orthorhombic lead(II) oxide (PbO) [Pmn2₁], (010) in-plane biaxial strain of -0.8% by rev-vdW-DF2 → E_strain 0.767 meV atom⁻¹, average of the two in-plane principal stresses (tension taken as positive) -0.599 GPa